{"compound": "Mn3Rh4Bi", "space_group": "R-3m", "method": "r2SCAN+rVV10", "formation energy from the elements [eV per atom]": -0.37}
{"compound": "LaMgAg", "space_group": "P-62m", "method": "PBE", "formation energy from the elements [eV per atom]": -0.28}
{"compound": "AcVF6", "space_group": "R-3", "method": "r2SCAN+rVV10", "formation energy from the elements [eV per atom]": -3.96}
{"compound": "RaVF6", "space_group": "R-3m", "method": "r2SCAN+U", "formation energy from the elements [eV per atom]": -3.54}
{"compound": "cubic Li2S", "experiment": "formation enthalpy -447.27 kJ/mol, or -1.5452 eV/atom (C1, 298.15 K)", "method": "r2SCAN+rVV10", "formation energy from the elements [eV per atom]": -1.51}
{"compound": "YbHCl", "space_group": "P4/nmm", "method": "r2SCAN", "formation energy from the elements [eV per atom]": -1.70}
{"compound": "Bi2GeO5", "space_group": "Cmc21", "method": "PBE", "formation energy from the elements [eV per atom]": -1.40}
{"compound": "PBrCl4", "space_group": "P-43m", "method": "r2SCAN+D4", "formation energy from the elements [eV per atom]": -0.70}